Calculated properties

Crystal & Space group & Case & Functional & Remark & Result \\
\hline
Zn5CdO6 & P3m1 & -1.5% biaxial strain in the (0001) plane, other dimensions held & GGA-PBE & - & average nearest-neighbor distance 1.995 Å; shortest Zn nearest-neighbour distance 1.959 Å; longest center-to-vertex distance in the Zn coordination polyhedron 2.001 Å \\
Al3MoTi4 & Cm & -3% biaxial strain in the (100) plane & WC & doubtful: the average over energy may be far from the value at the Fermi level itself, and can even change the other way & average DOS within approximately ±0.2 eV of the Fermi level 0.868 states/eV per atom \\
Au2BrI & Amm2 & -2% biaxial strain in the (010) plane & PBE+D3(BJ) & - & length of lattice vector a 3.728 Å; b lattice parameter 7.033 Å; lattice parameter c 8.252 Å; mass density 9.221 g/cm^3; average nearest-neighbor distance 2.596 Å; shortest I nearest-neighbour distance 2.656 Å \\
TiO2 & P3221 & +1.6% biaxial strain in the (0001) plane & GFN1-xTB (tight binding) & - & energy relative to the unstrained structure 1.605 meV atom⁻¹; direction-averaged in-plane stress σip (positive for tension) 0.948 GPa \\
W2S3Se & P-6m2 & P-6m2 order with 15% unlike pairs & GFN1-xTB (tight binding) & - & cell volume per atom 17 Å³ per atom \\
ZrHfCN & P3m1 & - & PET-OMAD-S (machine-learned potential) & - & cell volume per atom 12 Å³ per atom \\
HfSi2O6 & C222 & at 2 GPa & GGA-PBEsol & doubtful & hole conductivity effective mass (directional harmonic mean) 1.912 m_0 \\
Sn4S7Se & R3m & - & PW91 & doubtful & hole conductivity effective mass (directional harmonic mean) 0.822 m_0 \\
MoW3S8 & P-6m2 & -0.5% uniaxial strain along [1-100] & PBE+D3(BJ) & - & mean lateral strain ε_lat 0.086 % \\
Al3In2NP4 & R3m & at 6 GPa & DFT-LDA & - & cell volume per atom 19 Å³ per atom \\
PdPtGe2 & P21/m & +1.5% uniaxial strain along [010] & GGA-PBEsol & - & cell volume per atom 16 Å³ per atom \\
skutterudite RhSb3 & - & - & PET-OMAD-S (machine-learned potential) & - & isotropic aggregate VP 4.472 km s⁻¹; speed of sound (shear waves, polycrystal) 2.550 km s⁻¹; elastic Debye temperature θD 289.5 K \\